First-principles data

## WN (#221), one O atom captured by the W monovacancy, O adjacent to 3 W, with N of the host shifted off the regular lattice sites
DFT-r2SCAN results
remark: not checked against measurements; the lowest interstitial has a host atom off its site, which may take a high barrier to reach; in the undisturbed crystal it would dissolve less, bind to vacancies much more strongly and perhaps move faster
vacancy trapping energy of interstitial oxygen neglecting zero-point energy (positive when trapping is favorable): 2.36 eV
Eb of interstitial O to the vacancy (with ZPE, Eb > 0 for attraction): 2.36 eV